[PBEsol on HSE06 geometries] m-ZrO₂, interstitial H, charge 0, spin 1/2, about C1 symmetry, nucleus: Zr with 7 O at 2.08 to 2.26 Å, 3.24 Å from the atom with the most spin (remark: hardly checked against measurements for such a metal; this charge is never the stable one; much of the isotropic part may be the PAW potential's error; the isotropic part is numerically unsure by about 3 MHz; the orbital term is left out, and may be large; the isotropic part lacks core polarization): isotropic ⁹¹Zr hyperfine coupling a = 16.4 MHz
[r2SCAN on HSE06 geometries] HfZrO₄ (space group No. 7), O vacancy, polar orthorhombic phase, Hf and Zr in alternate (001) planes, charge +1, spin 1/2, on the O site with 1 Hf and 2 Zr at a mean 2.11 Å, about C1 symmetry, nucleus: Zr with 6 O at 2.10 to 2.22 Å, with the most spin (remark: the isotropic part is numerically unsure by about 3 MHz; the isotropic part lacks core polarization; in a test radical the isotropic part was over 25% off the all-electron value): isotropic ⁹¹Zr hyperfine coupling a = -115 MHz